formula; symmetry; system; functional; work function [eV]
HfTaN (210) surface; P4/nmm; -; r2SCAN; 3.48
alpha-Ta₅Si₃ (321) surface; I4/mcm; -; r2SCAN; 4.29
zinc-blende SnGe (110) surface; -; -; r2SCAN+rVV10; 4.65
Sc₃Ni₂Si₃ (010) surface; Cmcm; spin-unpolarized; r2SCAN; 3.29
Pt2CuAl; P4/mmm; (221) surface; r2SCAN; 4.73
CdSn₂Te₃ (011̄2) surface; P3̄m1; -; r2SCAN+rVV10; 4.39
Ag8Al3; C2/m; (112) surface; r2SCAN; 4.48
Sc2NbAlB8; P6/mmm; (10-14) surface; r2SCAN; 4.12